{"compound": "Zr2CSn MAX phase", "space_group": "P63/mmc", "system": "B-for-C substitution (B_C), 1 in 8", "method": "PW91", "remark": "doubtful: it includes the strain energy of another functional's geometry", "substitution energy [eV]": 0.72}
{"compound": "Cs2NaScF6", "space_group": "Fm-3m", "system": "(110) surface, 9.1 Å film", "method": "LDA", "calculated band gap [eV]": 6.02}
{"compound": "Si2CGe", "space_group": "Cm", "system": "(010)-oriented surface, 5.1 Å film", "method": "RPBE", "calculated band gap [eV]": 0.00}
{"compound": "Cu2Sb-type Fe2As", "system": "neutral Fe vacancy defect (Vac_Fe) (12-fold site), 24-atom cell, As-rich", "method": "MACE-MPA-0 (machine-learned potential)", "defect formation energy [eV]": 0.26}
{"compound": "Nb2HfCN2", "space_group": "Imm2", "method": "PBEsol", "energy of formation [eV per atom]": -1.29}
{"compound": "HfSSe", "space_group": "P21/m", "method": "HSE06@PBE", "calculated widest gap near the Fermi level [eV]": 1.520, "calculated gap between filled and empty levels [eV]": 1.520}
{"compound": "TlAg", "space_group": "Pm-3m", "method": "PBEsol", "volume [Å³ per atom]": 21.7}
{"compound": "Ga2AlAs3", "space_group": "P3m1", "system": "(11-20)-oriented surface, 10.0 Å film", "method": "r2SCAN", "ionization potential [eV]": 5.32}
{"compound": "GeSiCSn", "space_group": "P3m1", "system": "(11-20)-oriented surface, 5.6 Å film", "method": "LDA", "work function [eV]": 5.17}
{"compound": "BN", "space_group": "P-6m2", "system": "neutral H interstitial, 36-atom cell", "method": "PBEsol", "remark": "doubtful: the moment doesn't fit the electron count, so bands are partly filled on this k-mesh", "net spin moment of the cell [μB]": 0.875, "largest spin moment on one atom [μB]": 0.032}
{"compound": "ZnHgSSe", "space_group": "P3m1", "system": "(11-20)-oriented surface, 8.1 Å film", "method": "optB88-vdW", "electron affinity [eV]": 4.68}
{"compound": "GaInSe2", "space_group": "P-6m2", "system": "Zn-for-In substitution (Zn_In), 1 in 8", "method": "revPBE+D3(BJ)", "remark": "doubtful: the moment doesn't fit the electron count, so bands are partly filled on this k-mesh", "net spin moment of the cell [μB]": 0.553, "largest spin moment on one atom [μB]": 0.049}
{"compound": "2H-VS2", "space_group": "P63/mmc", "method": "vdW-DF", "net moment [μB per atom]": 0.27}
{"compound": "NbTaLiNaO6", "space_group": "R3", "system": "Pb-for-Li substitution (Pb_Li), 1 in 4", "method": "PBEsol", "remark": "doubtful: it includes the strain energy of another functional's geometry", "substitution energy [eV]": 3.05}
{"compound": "Ge2SSe", "space_group": "P21/m", "system": "sheet, 1 layer", "method": "WC", "hole mass (harmonic mean over directions) [m_e]": 0.286}
{"compound": "natroxalate (NaCO2)", "system": "(001)-oriented surface, 15.6 Å film", "method": "r2SCAN", "mean distance to the nearest neighbour [Å]": 1.519, "distance between the film's outermost nuclei [Å]": 14.11, "shortest distance between two atoms [Å]": 1.232}
{"compound": "alpha-Zr", "system": "(10-10)-oriented surface, 11.0 Å film", "method": "LDA", "density of states within about 0.2 eV of the Fermi level [states/eV per atom]": 1.382}
{"compound": "TiOBr", "space_group": "Pmmn", "system": "sheet, 1 layer", "method": "rev-vdW-DF2", "energy of formation [eV per atom]": -2.36}
{"compound": "CoNiGeSi", "space_group": "P21", "system": "(100) surface, 13.7 Å film", "method": "r2SCAN+rVV10", "remark": "doubtful: it includes the strain energy of another functional's geometry", "surface energy [J/m²]": 1.31}
{"compound": "WMoCr2N4", "space_group": "P2/m", "method": "r2SCAN", "density of states within about 0.4 eV of the Fermi level [states/eV per atom]": 0.630, "energy of mixing from CrMoN2 and CrWN2 in the P-3m1 structure [meV/atom]": -2.579}
{"compound": "SnZnO3", "space_group": "C2/m", "method": "PBE+D3(BJ)", "mean electron mass [electron masses]": 0.17}
{"compound": "HfAgGe", "space_group": "I4/mmm", "method": "PBEsol", "density of states within about 0.4 eV of the Fermi level [states/eV per atom]": 0.280}
{"compound": "Al2ScP3", "space_group": "P-6m2", "system": "Se-for-P substitution (Se_P) (next to 6 Al), 1 in 12", "method": "PBEsol", "remark": "doubtful: the average over energy may be far from the value at the Fermi level itself, and can even change the other way", "density of states within about 0.4 eV of the Fermi level [states/eV per atom]": 0.220}
{"compound": "MgSiN2", "space_group": "P3m1", "system": "C-for-N substitution (C_N) (3-fold site), 1 in 18", "method": "r2SCAN+D3(BJ)", "remark": "doubtful: the moment doesn't fit the electron count, so bands are partly filled on this k-mesh", "net spin moment of the cell [μB]": 0.790, "largest spin moment on one atom [μB]": 0.084}